Simulation summary

[DFT (PBE)] MnPdTe2 (P-3m1): calculated band gap = 0.00 eV
[hybrid DFT (HSE06)] CdCl2, sheet, -0.8% biaxial strain in its plane: electron affinity = 3.54 eV
[DFT (r2SCAN)] lead tin fluoride (C2221), under biaxial strain of -1% in the (010) plane: longest distance from Sn to its first shell of neighbours = 2.270 Å, strain normal to the (010) plane = 0.203 %
[DFT (PBEsol)] TiSn3S8 (R-3m) (remark: doubtful: it includes the strain energy of another functional's geometry): formation energy = -0.61 eV/atom
[optB88-vdW] lithium oxide (Pn-3m) (remark: doubtful: the cell is unstable against strain in DFT): elastic constant C11 = 43.15 GPa, elastic constant C12 = 52.69 GPa, elastic constant C44 = 31.89 GPa
[DFT (PBEsol)] ordered Hf0.75Zr0.25O2 (P-42m), uniaxially strained by -1% along [001]: volume = 10.9 Å³/atom
[hybrid DFT (HSE06)] nickel phosphorus trisulfide (C2/m), under biaxial strain of -1% in the (001) plane: net magnetic moment = 0.00 μB/atom
[PET-OMat-S (machine-learned potential)] RbKMg2F6 (P4/mmm): volume = 13.7 Å³/atom